DFT results

- indium copper manganese sulfide In₂CuMnS₄ (space group I4̄2m): r²SCAN density of states N(E) averaged over approximately EF ± 0.4 eV 0.345 states/eV per atom, spin polarisation in the vicinity of the Fermi level -42.65 %, largest atomic spin magnetic moment 4.206 μB
- cesium lithium zirconium fluoride CsLiZrF₆ (space group P312), (112̄0) face, 5.5 Å slab: r²SCAN IP 9.49 eV
- Ag2 S1 Te2(010) slab (space group C2/m), 4.2 Å slab: GGA-PBEsol mean nearest-neighbour (NN) spacing 2.461 Å, film thickness t from the outermost nuclear positions 3.283 Å, min. internuclear distance 2.367 Å
- FePd3Cu (space group Cmcm), (100) surface, 5.8 Å film: HSE calculated E_gap 0.00 eV
- zirconium niobium nitride Zr₃NbN₄ (space group R3̄m), (112̄0) face, 8.0 Å slab: r²SCAN density of states N(E) averaged over approximately EF ± 0.2 eV 0.523 states/eV per atom
- B2 Ga2 In1 P5(112̄0) slab (space group R3m), 7.3 Å slab: HSE calculated lowest direct bandgap 1.561 eV
- yttrium scandium indium nitride YScIn₂N₄ (space group C2/m): GGA-PBEsol ΔEf -0.86 eV/atom
- intermetallic SrMgSc₂Au₄ (space group R3̄m), Ti substituting for Sc (Ti_Sc), site fraction 1/8: r²SCAN density of states N(E) averaged over approximately EF ± 0.4 eV 0.597 states/eV per atom
- KCdFCl2 (space group P21/m): PBEsol+D3 (remark: doubtful: it includes the strain energy of another functional's geometry) ΔEf -1.94 eV/atom
- intermetallic ScZr₂Fe(110) slab (space group Pnma), 7.7 Å slab: GGA-PBEsol work function φ 3.13 eV
- C1 N2 Nb1 Ta2 (space group P3m1), B substituting for N (B_N) (next to 6 Ta), site fraction 1/8: r²SCAN substitution energy 3.64 eV
- intermetallic Pt₂Cu(100) slab (space group Cmcm), 7.5 Å slab: MS1 (remark: doubtful: it includes the strain energy of another functional's geometry) γ_surf 2.03 J m-2
- intermetallic Ti₄IrRh(101) slab (space group P4/mmm), 8.7 Å slab: SG4 work function φ 3.20 eV
- TiTaWAl (space group F-43m), Nb substituting for Ti, 1 in 8: r²SCAN (remark: doubtful) density of states N(E) averaged over approximately EF ± 0.4 eV 0.709 states/eV per atom
- intermetallic TaFe₄Zn (space group F4̄3m), Sc substituting for Ta (Sc_Ta), site fraction 1/4: r²SCAN length of lattice vector a 6.774 Å, average of the 16 shortest interatomic distances from the doping site 2.862 Å, relative change in volume per atom 1.797 %
- Ca2AuGe2 (space group C2/m), (010) surface, 4.4 Å film: GGA-PBEsol calculated E_gap 0.00 eV